First-principles data

At the MACE-MPA-0 (machine-learned potential) level, WHfO4 (space group P4/mmm) (+1.5% uniaxial deformation along [001]) shows an energy relative to the unstrained cell of 3.609 meV/atom and a uniaxial stress, positive in tension of 7.095 GPa. At the r²SCAN level, coesite (silica) (biaxially strained by +2.25% in the (001) plane, cell otherwise fixed) (remark: doubtful) shows an energy relative to the unstrained cell of 8.372 meV/atom.